First-principles data

Q: What does DFT-r2SCAN give for CaAgAl4 in Cmcm?
A: The shear modulus is 46.1 GPa, the tensile modulus is 114 GPa, the ν is 0.24, the mass per unit volume is 3.66 g/cm^3, the bulk modulus of elasticity is 71.5 GPa and the universal elastic anisotropy index is 0.25.